Computed values

Calculations on F substituting for O (next to 1 Hf and 2 W) in HfW2TiO8 (space group Cmmm) (1 in 16) with DFT (PBEsol) yield a substitution energy of 0.02 eV.
With r2SCAN meta-GGA, we obtain for ordered Mg₀.₅Cd₀.₂₅Zn₀.₂₅O (space group No. 160) a computed widest gap near the Fermi level of 1.886 eV and a computed gap between filled and empty levels of 1.886 eV.